Simulation summary

* SiSF$_8$ (R3, no. 146): the Bethe-Salpeter equation for an X-ray absorption spectrum (on r²SCAN's bands) X-ray absorption cross section at the first maximum of the sulfur K edge from the Bethe–Salpeter equation 1.47 Mb